DFT results

Calculations on orthorhombic Fe2PdNi5 (Pbam) (biaxially strained by +0.5% in the (001) plane) with MACE-MPA-0 (machine-learned potential) yield a strain-induced change in total energy of 0.458 meV/atom and an average in-plane stress (tensile positive) of 1.227 GPa. With DFT (PBEsol), we obtain for FeRu3Al12 (Amm2) (-1.5% biaxial strain in the (001) plane) a strain-induced change in total energy of 5.756 meV/atom and an average in-plane stress (tensile positive) of -3.663 GPa. Calculations on monoclinic Mn3FeB3C (Pm) (biaxially strained by +1.6% in the (001) plane) with PET-OMat-S (machine-learned potential) yield a strain-induced change in total energy of 5.280 meV/atom and an average in-plane stress (tensile positive) of 6.413 GPa. Calculations on Ca2Ni2O5 (P4/mmm) (+3.6% biaxial strain in the (110) plane) with HSEsol yield a strain-induced change in total energy of 26.98 meV/atom and an average in-plane stress (tensile positive) of 10.81 GPa. Calculations on cubic TiRuAl2 (F-43m) (biaxially strained by +1.5% in the (111) plane) with MACE-MPA-0 (machine-learned potential) yield a strain-induced change in total energy of 5.538 meV/atom and an average in-plane stress (tensile positive) of 3.909 GPa. With MACE-MPA-0 (machine-learned potential), we obtain for orthorhombic dimanganese boride (Fddd) (biaxially strained by +1.5% in the (100) plane) a strain-induced change in total energy of 5.524 meV/atom and an average in-plane stress (tensile positive) of 6.469 GPa. Calculations on orthorhombic IrSiP (Pmn2_1) (+1.5% biaxial (010) strain at constant perpendicular cell length) with mBEEF yield a strain-induced change in total energy of 9.460 meV/atom and an average in-plane stress (tensile positive) of 6.704 GPa. With SevenNet-l3i5 (machine-learned potential), we obtain for monoclinic ordered TaMo0.5W0.5SiC3 (Cm) (biaxially strained by +1.2% in the (001) plane) a strain-induced change in total energy of 2.751 meV/atom and an average in-plane stress (tensile positive) of 2.863 GPa. Calculations on Mn4Fe2GeSi (P-4m2) (-3.6% biaxial strain in the (001) plane, other dimensions held) with MACE-MPA-0 (machine-learned potential) yield a strain-induced change in total energy of 34.34 meV/atom and an average in-plane stress (tensile positive) of -15.41 GPa. Calculations on monoclinic In2Al2BP5 (Cm) (biaxially strained by +1.2% in the (010) plane) with GFN1-xTB (tight binding) yield a strain-induced change in total energy of 2.645 meV/atom and an average in-plane stress (tensile positive) of 1.673 GPa. Calculations on hexagonal NaCaLuH6 (P-6) (biaxially strained by -0.8% in the (11-20) plane) with r2SCAN meta-GGA yield a strain-induced change in total energy of 0.711 meV/atom and an average in-plane stress (tensile positive) of -1.033 GPa. With SevenNet-l3i5 (machine-learned potential), we obtain for rhombohedral ordered Zr6Al0.5Ga0.5O (R-3) (+1.5% biaxial (0001) strain at constant perpendicular cell length) a strain-induced change in total energy of 6.690 meV/atom and an average in-plane stress (tensile positive) of 3.439 GPa. With non-SCC DFTB (tight binding), we obtain for hexagonal silicon(IV) oxide (P6_322) (ε_[11-20] = -1.6%, uniaxial) a strain-induced change in total energy of 0.744 meV/atom and a σ_uniaxial (tensile > 0) of -1.046 GPa. Calculations on rhombohedral Ba2Pd6GaAs (R-3m) (ε_[0001] = -1%, uniaxial) with r2SCAN meta-GGA yield a strain-induced change in total energy of 0.467 meV/atom and a σ_uniaxial (tensile > 0) of -0.641 GPa. Calculations on trigonal ordered HgBeSe0.5Te1.5 (P3m1) (biaxially strained by +2.4% in the (10-10) plane) with r2SCAN meta-GGA yield a strain-induced change in total energy of 8.857 meV/atom and an average in-plane stress (tensile positive) of 2.165 GPa. With PET-MAD-S 1.6 (machine-learned potential), we obtain for tetragonal Ir3Al (I4/mcm) (biaxially strained by +2% in the (001) plane) a strain-induced change in total energy of 15.37 meV/atom and an average in-plane stress (tensile positive) of 8.211 GPa. With PET-OMAD-S+D3(BJ) (machine-learned potential), we obtain for orthorhombic Ag2GeSTe2 (Cmc2_1) (ε_[100] = -1.6%, uniaxial) a strain-induced change in total energy of 0.160 meV/atom and a σ_uniaxial (tensile > 0) of -0.065 GPa. Calculations on hexagonal Hf6CrSn2 (P-62m) (biaxially strained by +2.4% in the (10-10) plane) with MACE-MPA-0 (machine-learned potential) yield a strain-induced change in total energy of 11.23 meV/atom and an average in-plane stress (tensile positive) of 3.493 GPa. With DFT (PBEsol), we obtain for alpha-Bi2O3 (P21/c) (+1.5% biaxial strain in the (001) plane) a strain-induced change in total energy of 2.618 meV/atom and an average in-plane stress (tensile positive) of 1.772 GPa. With MACE-MPA-0 (machine-learned potential), we obtain for orthorhombic Fe2CoPt2Ni3 (Pmmm) (ε_[100] = -0.75%, uniaxial) a strain-induced change in total energy of 0.450 meV/atom and a σ_uniaxial (tensile > 0) of -1.516 GPa. Calculations on monoclinic Pb2Ti4O9F2 (C2/m) (biaxially strained by -1% in the (010) plane) with PET-OMat-S (machine-learned potential) yield a strain-induced change in total energy of 1.345 meV/atom and an average in-plane stress (tensile positive) of -1.682 GPa. With GFN1-xTB (tight binding), we obtain for rhombohedral Ti3MoN4 (R-3m) (biaxially strained by +2% in the (0001) plane) a strain-induced change in total energy of 7.277 meV/atom and an average in-plane stress (tensile positive) of 4.638 GPa. Calculations on ferroelectric lithium metatantalate (R3c) (ε_[1-100] = +1%, uniaxial) with PET-OMAD-S (machine-learned potential) yield a strain-induced change in total energy of 0.636 meV/atom and a σ_uniaxial (tensile > 0) of 1.918 GPa. Calculations on tetragonal zinc telluride (P4_2/mnm) (applied [110]–[001] shear of +3%) with PET-OMat-S (machine-learned potential) yield a strain-induced change in total energy of 1.577 meV/atom and a τ of 0.545 GPa. With CHGNet 0.3.0 (machine-learned potential), we obtain for hexagonal lanthanum oxysulphide (P-3m1) (ε_[1-100] = -3%, uniaxial) a strain-induced change in total energy of 3.499 meV/atom and a σ_uniaxial (tensile > 0) of -1.872 GPa. With rev-vdW-DF2, we obtain for orthorhombic InGaS3 (Cmc2_1) (biaxially strained by +2.4% in the (010) plane) a strain-induced change in total energy of 9.272 meV/atom and an average in-plane stress (tensile positive) of 2.767 GPa. With r2SCAN meta-GGA, we obtain for monoclinic Ba2BiTaO6 (C2/m) (biaxially strained by +3% in the (010) plane) (remark: doubtful: two programs disagree under PBEsol) a strain-induced change in total energy of 19.41 meV/atom. Calculations on tetragonal YRuPO (P4/nmm) (+1% biaxial (001) strain at constant perpendicular cell length) with SevenNet-0 (machine-learned potential) yield a strain-induced change in total energy of 3.891 meV/atom and an average in-plane stress (tensile positive) of 3.873 GPa. Calculations on Heusler FeCo2Ga (+1.6% biaxial (001) strain at constant perpendicular cell length) with PET-OMat-S (machine-learned potential) yield a strain-induced change in total energy of 7.475 meV/atom and an average in-plane stress (tensile positive) of 6.137 GPa. With SevenNet-0 (machine-learned potential), we obtain for B3 beryllium monosulfide (biaxially strained by -1.5% in the (111) plane) a strain-induced change in total energy of 4.186 meV/atom and an average in-plane stress (tensile positive) of -3.154 GPa. With PET-OMat-S (machine-learned potential), we obtain for rhombohedral Hf2CrMn3 (R-3m) (+2.4% biaxial (10-10) strain at constant perpendicular cell length) a strain-induced change in total energy of 19.26 meV/atom and an average in-plane stress (tensile positive) of 8.666 GPa. With DFT (PBEsol), we obtain for Pb8S5SeTe2 (P2/m) (+3% uniaxial strain along [001]) a strain-induced change in total energy of 3.622 meV/atom and a σ_uniaxial (tensile > 0) of 1.502 GPa.